Simulation summary

| Formula | Space group | System | Functional | Remark | Result |
|---|---|---|---|---|---|
| Sn(NMe2)4 adsorbed on hydroxylated hexagonal La2O3(0001), with 10.0 OH per nm² | - | molecular adsorption, coverage 0.83 nm⁻² | r2SCAN+rVV10 | one of several forms of this termination; the surface is metastable, as it has a lower form; a bond of the surface opens | shortest bond length between an N atom of the adsorbate and an La atom of the surface 2.82 angstrom; shortest bond length between an Sn atom of the adsorbate and an O atom of the surface 2.22 angstrom; shortest H-bond distance r(H···N), surface O-H donor 1.91 angstrom; largest Sn-N bond length change, adsorbed minus free molecule 0.159 angstrom; largest C-N bond length change, adsorbed minus free molecule -0.019 angstrom; largest C-H bond length change, adsorbed minus free molecule 0.012 angstrom |
| ZrCuSiP | P4/nmm | cell and coordinates from the r²SCAN meta-GGA | DFT (PBEsol) | - | ballistic conductance per unit area across the (001) plane 0.161 ×10¹⁵ S/m²; ballistic conductance per unit area across the (100) plane 0.281 ×10¹⁵ S/m²; ballistic conductance per unit area across the (110) plane 0.245 ×10¹⁵ S/m²; ballistic conductance per unit area across the (101) plane 0.271 ×10¹⁵ S/m²; ballistic conductance per unit area across the (111) plane 0.243 ×10¹⁵ S/m² |
| amorphous HfO2 with 6.7 OH per nm² | - | HfCl4 adsorbed on a full inhibitor layer of (dimethylamino)trimethylsilane (bound by SiMe3(NMe2) + H* → SiC3H9* + C2H7N; 2.5 per nm²), less one molecule per cell,, 1.19 nm² cell | r2SCAN+rVV10 | not checked against measurements; includes a rearrangement of the surface; one patch of a glass that a learned potential made | ΔE$_{ads}$ for the molecularly adsorbed state (negative = stable) -2.41 eV |
| amorphous phase of In-Ga-Zn-O with 3:2:1 cation stoichiometry | - | H atom (neighbours Ga at 1.60 Å (which has 3 O); nearest O at 2.81 and 2.89 Å) at an O vacancy holding one H (charge +1; as H on metal; the missing O was bonded to 2 In, 1 Ga and 1 Zn; nearest metals Ga at 1.9 Å, Zn at 2.5 Å, In at 2.7 Å, In at 3.1 Å and In at 3.6 Å) | DFT (r2SCAN) | such values missed their lab check, which had only other elements; a learned potential made the glass | electric quadrupole coupling constant C_Q of the ²H nucleus 0.066 MHz; η (EFG) 0.08 |
| diffusion of subsurface O toward the Si-terminated IrSi(011) surface | - | axes b < a < c, 1.3 O atoms/nm², from its most stable site up to 2.15 Å deep to that on the surface | r2SCAN+rVV10 + harmonic transition-state theory on rescaled rev-vdW-DF2 geometries and vibrations | not checked against measurements | log10 k (k in s⁻¹) at 200 °C 3.0; log10 k (k in s⁻¹) at 300 °C 4.7; log10 k (k in s⁻¹) at 400 °C 6.0 |
| isolated neutral Ni–Sb atom pair | - | lowest-lying state found, unrestricted orbitals | scalar-relativistic r2SCAN | - | ⟨S²⟩ at 2.2 Å 3.76 |
| the reaction CH3NH2* → CH2NH2* + H* on Si/Ti-terminated C54-TiSi2(131) (axes a < b < c) | - | - | harmonic transition-state theory on rev-vdW-DF2 | this method missed its lab check on barriers | log10 of the forward rate coefficient in s⁻¹ at 200 °C 3.1; log10 of the forward rate coefficient in s⁻¹ at 300 °C 4.6; log10 of the forward rate coefficient in s⁻¹ at 400 °C 5.6; lg(k$_{rev}$/s⁻¹) at 300 °C, site-normalised, unit coverages 8.0; log10 of the fraction of gas-phase collisions with the surface that lead to reaction at 300 °C 0.0 |
| gas-phase reaction HfCpCl3 + Si(OH)(NH2)3 → Hf(OSi(NH2)3)Cl3 + CpH | - | second reactant: a molecular model of a silanol on nitride; surface modeled: silicon nitride | transition-state theory with Eckart tunneling on ωB97M-V//ωB97X-D3(BJ) | not checked against measurements; another of the model's groups binds in the highest saddle, which may lie too low | log10 of the ratio of reaction rate to collision rate at 100 °C in the high-pressure limit -10.1; log10 of the ratio of reaction rate to collision rate at 200 °C in the high-pressure limit -9.8; log10 of the ratio of reaction rate to collision rate at 300 °C in the high-pressure limit -9.5; log10 of the ratio of reaction rate to collision rate at 400 °C in the high-pressure limit -9.3 |
| O-transfer step from adsorbed CCCH(O)O to the Mo(321) surface, CCCH(O)O* → CCCHO* + O* | - | - | harmonic transition-state theory on r2SCAN+rVV10//rev-vdW-DF2 | the same calculation in rev-vdW-DF2 missed its lab check on barriers | log10 of the forward rate coefficient in s⁻¹ at 200 °C 12.2; log10 of the forward rate coefficient in s⁻¹ at 300 °C 12.4; log10 of the forward rate coefficient in s⁻¹ at 400 °C 12.5; lg(k$_{rev}$/s⁻¹) at 300 °C, site-normalised, unit coverages -1.0 |
| HfNiSi | Pnma | after r2SCAN structural relaxation, unit cell with b < a < c | r2SCAN + Boltzmann transport with a constant relaxation time | this method missed its lab check on Hall coefficients for a constant mean free path; a component's sign depends on the scattering that is assumed | weak-field ordinary Hall coefficient at 295 K with the magnetic field along the a axis -157 ×10⁻¹⁰ m³/C; low-field ordinary Hall constant at 295 K for a field applied along the b direction (positive if hole-like) 28.5 ×10⁻¹⁰ m³/C; R$_{H}$ (ordinary, B → 0, B ∥ c, T = 295 K, negative if electron-like) 83.3 ×10⁻¹⁰ m³/C; orientation-averaged normal Hall coefficient at 295 K (low field, negative for n-type conduction) -15.1 ×10⁻¹⁰ m³/C |
| Ti_Si in WSi$_{2}$(112) (tetragonal phase, Si termination, depth 4.4 Å) | - | - | r2SCAN+rVV10 on rescaled rev-vdW-DF2 geometries | the same calculation in rev-vdW-DF2 missed its lab check on pure metals | substitution energy of Ti for Si relative to bulk Ti and bulk Si 0.57 eV |
| pristine Cu(100) | - | ordered monolayer of the carboxylic acid C19H38O2 (R-COOH → RCOO* + ½ H2, R = octadecyl), 1-molecule cell, 3.94 molecules/nm² | rev-vdW-DF2 | this kind of calculation missed its lab check; such changes were mostly too negative | work function difference (coated minus uncoated) -0.86 eV |